Simulation summary

Ca5Cr3O13 [P1] by r2SCAN+U → DOS effective mass md* of the conduction band 11 m₀, CB effective density of states at room temperature 8.6e+20 per cm³, spacing of the two lowest conduction bands in the spin channel of the CBM 0.00 eV, exchange splitting between the conduction band minima of the two spin channels 0.09 eV, mh 25 m₀, valence-band density-of-states effective mass 12 m₀
GeVO4 [I-4] by r2SCAN+U → nearest-neighbour bond length d(Ge–O) 1.75 Å, nearest-neighbour bond length d(V–O) 1.78 Å
MgHg2CdS4 (magnesium mercury cadmium sulfide) [I-42m] by r2SCAN+rVV10 → Bader volume averaged over Mg sites 6.4 Å³, Bader volume averaged over Hg sites 25.0 Å³, Bader volume averaged over Cd sites 20.4 Å³, Bader volume averaged over S sites 30.0 Å³
LaYCo2 [Pmc21] by r2SCAN meta-GGA (remark: metallic, and in good metals electrons carry most of the heat) → Pugh's ratio B/G 2.28, longitudinal wave velocity 3.44 km/s, transverse sound velocity 1.81 km/s, mean acoustic wave velocity 2.02 km/s, Debye temperature 211 K, minimum phonon thermal conductivity 0.48 W/(m K)